| compound | space group | system | functional | remark | result |
|---|---|---|---|---|---|
| an extra Rh atom in amorphous SrTiO3 | - | charge -1, mean over cells' lowest sites | DFT (r2SCAN) | a learned potential made the glass | Bader charge of Rh -0.40 e; net spin moment 0.0 μB |
| TaB2 | P6/mmm | Rh migration by the vacancy mechanism, on Ta's site, paired with a vacancy of Ta | DFT (r2SCAN) | - | Bader charge of Rh (at the transition state) -0.35 e; magnetic moment of Rh (at the transition state) 0 μB; relaxation volume (at the transition state) 4.4 Å³; shortest Rh-B distance (at the transition state) 2.10 Å; shortest Rh-Ta distance (at the transition state) 2.66 Å |